* gas-phase ion-pair formation e⁻ + guan → (CH3)2CHNC(N(CH3)2)NC(CH3)2⁺ + H⁻ + e⁻, parent molecule: the neutral radical of the N,N'-diisopropyl-2-dimethylamidoguanidinato ligand: r2SCAN-D4//ωB97X-D3(BJ) (remark: not checked against measurements) reaction threshold energy from thermochemistry at 0 K 7.45 eV
* loss of neutral OH on electron ionization of gas-phase Nb(OH) to leave Nb⁺ and 2 free electrons: CCSD(T)//ωB97X-D3(BJ) (remark: not checked against measurements; an atom's spin-orbit lowering may be too small) reaction threshold energy from thermochemistry at 0 K 11.55 eV
* dissociative electron attachment to gas-phase AsH$_2$I yielding I⁻ and AsH$_2$: PBE0-D3(BJ)//ωB97X-D3(BJ) (remark: not checked against measurements) reaction threshold energy from thermochemistry at 0 K -0.86 eV
* gas-phase dissociative ionization e⁻ + Ta(NtBu)(NH2)3 → Ta(NH2)3 + NtBu⁺ (rearranged) + 2 e⁻: B2GP-PLYP-D3(BJ)//ωB97X-D3(BJ) (remark: not checked against measurements) reaction threshold energy from thermochemistry at 0 K 12.41 eV
* gas-phase dissociative ionization e⁻ + AlPhCl2 → AlPhCl⁺ + Cl + 2 e⁻: ωB97M-V//ωB97X-D3(BJ) (remark: not checked against measurements) reaction threshold energy from thermochemistry at 0 K 11.89 eV
* dissociative electron attachment to gas-phase SiF(NH$_2$)$_2$ yielding F⁻ and Si(NH$_2$)$_2$: CCSD(T)//ωB97X-D3(BJ) (remark: not checked against measurements) reaction threshold energy from thermochemistry at 0 K 1.19 eV
* the gas-phase dissociative electron attachment e⁻ + SnH2(NMe3) → SnH(NMe3) + H⁻: r2SCAN-D4//ωB97X-D3(BJ) (remark: not checked against measurements) reaction threshold energy from thermochemistry at 0 K 2.01 eV
* the gas-phase dissociative ionization e⁻ + In(acac)3 → In(acac)2 + acac⁺ (rearranged) + 2 e⁻, acac: acetylacetonato: r2SCAN-D4//ωB97X-D3(BJ) (remark: not checked against measurements) reaction threshold energy from thermochemistry at 0 K 12.19 eV
* gas-phase dissociative ionization e⁻ + Fe(CO)4(SMe2) → Fe(CO)3(SMe2)⁺ + CO + 2 e⁻: r2SCAN-D4//ωB97X-D3(BJ) (remark: not checked against measurements; the double hybrid and the other functionals disagree; a ground state's spin is unsure) reaction threshold energy from thermochemistry at 0 K 8.53 eV
* gas-phase dissociative ionization e⁻ + AlMe(SiH3) → AlMe + SiH3⁺ + 2 e⁻: CCSD(T)//ωB97X-D3(BJ) (remark: not checked against measurements) reaction threshold energy from thermochemistry at 0 K 9.49 eV
* the gas-phase dissociative ionization e⁻ + ZrOBr → ZrBr⁺ + O + 2 e⁻: CCSD(T)//ωB97X-D3(BJ) (remark: not checked against measurements; some of this molecule's thresholds have a large triples correction) reaction threshold energy from thermochemistry at 0 K 14.53 eV
* H-loss channel forming RuHCl$_2$⁻ in DEA to gaseous RuH$_2$Cl$_2$: CCSD(T)//ωB97X-D3(BJ) (remark: not checked against measurements) reaction threshold energy from thermochemistry at 0 K -0.08 eV